the Co + Tc system (two neutral atoms in free space) (lowest-energy spin-unrestricted solution found) was studied in scalar-relativistic Hartree-Fock (remark: unlike r2SCAN's), where its Nα − Nβ at R = 1 Å equals 4, its Nα − Nβ at R = 1.1 Å equals 0.00, its Nα − Nβ at R = 1.5 Å equals 2, its Nα − Nβ at R = 1.6 Å equals 6, its Nα − Nβ at R = 1.8 Å equals 6 and its Nα − Nβ at R = 2 Å equals 8. The reaction Ru(C6H6)(chd) → C12H13Ru* + H* (by C-H scission; Ru(C6H6)(chd) = (benzene)(1,3-cyclohexadiene)ruthenium) at a full inhibitor layer of acetic acid (bound by AcOH → C2H3O2* + ½ H2; 7.6 per nm²), less one molecule per cell, on bare Ru(0001) (1.57 nm² cell, gas at 10 Pa) was studied in transition-state theory on r2SCAN+rVV10 (remark: not checked against measurements; assumes that the H is carried off; with estimated vibrations), where its log10 of the net turnover frequency in s⁻¹ at 150 °C, neglecting competing reactions equals -20.0, its log10 of the net turnover frequency in s⁻¹ at 250 °C, neglecting competing reactions equals -16.4 and its log10 of the net turnover frequency in s⁻¹ at 350 °C, neglecting competing reactions equals -14.0. Within r2SCAN+rVV10, wurtzite AlN with Nd on 16.7% of the cation sites (stress-free, one quasi-random Al40Nd8N48 cell) is found to have a Bader charge of Al (average) of 2.49 e, a Bader charge of Nd (average) of 1.85 e and a Bader charge of N (average) of -2.38 e. Within harmonic transition-state theory on r2SCAN+rVV10//rev-vdW-DF2, CCN* → C2* + N* on the Si-terminated C54-TiSi2(111) surface (remark: the same calculation in rev-vdW-DF2 missed its lab check on barriers; the surface itself rearranges; a much lower path may exist) is found to have a log10(kf/s⁻¹) at 200 °C of -1.1, a log10(kf/s⁻¹) at 300 °C of 1.4, a log10(kf/s⁻¹) at 400 °C of 3.2 and a 300 °C reverse rate constant per site at unit coverages, log10(k/s⁻¹) of -0.9.